Calculated properties

When Cd2SiF6 (R3m) is calculated with r2SCAN, the mass density is 3.68 g/cm3, the E_hull (compound itself excluded from the hull) is 105 meV atom⁻¹ and the atomisation energy per atom is 3.98 eV atom⁻¹.
When BaCa7Br8F8 (Cmm2) is calculated with vdW-DF3-opt2, the magnetization M is 0.0 μ_B/atom.